B12 Hf1 (#225) by r2SCAN+rVV10+SOC => density of states within about 0.4 eV of the Fermi energy 0.093 states/eV per atom
Mg6 S2 Se1 Te3 (#157) by PBEsol => compression modulus 43 GPa
Pt8In (I4/mmm), (100) surface, 8.4 Å film by HSE06 => density of states within about 0.2 eV of the Fermi energy 0.792 states/eV per atom
(001)-oriented Ge1 Ti3 surface (#63), 9.1 Å film by PBEsol => workfunction 4.28 eV
(11-20)-oriented Ga2 Pd1 Sc4 Zn1 surface (#166), 9.3 Å film by PBEsol => specific surface energy 1.40 J/m^2
Ag2 In1 Rh1 (#123), neutral Rh vacancy, 32-atom cell, from the pure elements by PBEsol => E_form 0.91 eV
okayamalite (Ca2B2SiO7), (100)-oriented surface, 7.1 Å film by HSEsol => electron affinity 0.96 eV
Al1 Na1 Se2 (#122), Se-site P, 1 in 16 by M11 => computed energy gap between occupied and unoccupied states 6.248 eV, total magnetic moment per cell 1 μ_B, largest local spin magnetic moment μ_spin 0.351 μ_B
Pt2Ni12Ge7 (P-6), In substituting for Ge (site 1 of 3), 1 in 14 by HSE06 (remark: doubtful: it includes the strain energy of another functional's geometry) => substitution energy E_sub 1.39 eV
(010)-oriented Cu1 La2 Sn6 surface (#38), 4.5 Å film by HISS => workfunction 4.40 eV
(110)-oriented Au1 S4 V2 surface (#44), 15.3 Å film by HSE12s (remark: doubtful: it includes the strain energy of another functional's geometry) => specific surface energy 0.72 J/m^2
(010)-oriented Bi1 Mo1 Ti4 surface (#12), 6.8 Å film by r²SCAN => density of states within about 0.2 eV of the Fermi energy 1.116 states/eV per atom
(11-20)-oriented Ba1 La3 surface (#166), 11.2 Å film by HISS+SOC => density of states within about 0.2 eV of the Fermi energy 1.321 states/eV per atom
La3Ni4Ga2 (C2/m), (010) surface, 4.2 Å film by r²SCAN => workfunction 2.77 eV
Au1 O2 Rh1 (#194) by r2SCAN+D3(BJ) => E_f -0.65 eV per atom
EuPtSi (P213), neutral Eu-on-Pt antisite, 24-atom cell by PBEsol => average nearest-neighbor outward relaxation at the defect site -0.035 Å, maximum displacement of a host atom from its unrelaxed position 0.402 Å
Cr1 Hf2 N3 (#71), neutral H interstitial, 30-atom cell by PBEsol => maximum displacement of a host atom from its unrelaxed position 0.239 Å
Fe2Co3Ni2, (100) film, about 8 Å thick (on the ordered crystal's own axes), with Mn for the outermost Fe by N12 => density of states within about 0.2 eV of the Fermi energy 1.201 states/eV per atom, DOS spin polarization near EF -64.75 %, largest local spin magnetic moment μ_spin 3.661 μ_B
Cr2 Mn1 Ta3 (#65) by LDA (remark: doubtful: it includes the strain energy of another functional's geometry) => E_f -0.09 eV per atom
Ga6 Mg1 Sc1 (#123) by r2SCAN+SOC => density of states within about 0.4 eV of the Fermi energy 0.373 states/eV per atom
(11-20)-oriented Al6 Cu3 Ir1 surface (#156), 4.1 Å film by r²SCAN => specific surface energy 1.47 J/m^2
In1 N3 Sc2 (#129) by HSE06 => cell volume per atom 11.8 Å3/atom
LaY4Se5 (R-3m), neutral Y vacancy (site 1 of 2), 30-atom cell, from the pure elements by HSE06 (remark: doubtful: it includes the strain energy of another functional's geometry) => E_form 0.49 eV
HfAgZn14 (Amm2), neutral Ag-on-Zn antisite (next to 12 Zn), 32-atom cell by r²SCAN => density of states within about 0.4 eV of the Fermi energy 0.277 states/eV per atom